Compound  System  Method  Remark  Energy of the molecular precursor state relative to the gas-phase molecule plus the empty glass [eV]
organosilicate glass (SiCOH) with CH2 as a quarter of its bridges (modelled as Si32C16O48H32)  reaction Si-O + H2S → Si-SH + H-O of one molecule with one Si-O bond, at one 1.63 Å bond picked as typical, with the attacked Si bonded to 4 O, and the leaving O to 2 Si at an angle of 144° to the bond  r2SCAN+rVV10  not checked against measurements; the glass is a bond-switching model  -0.48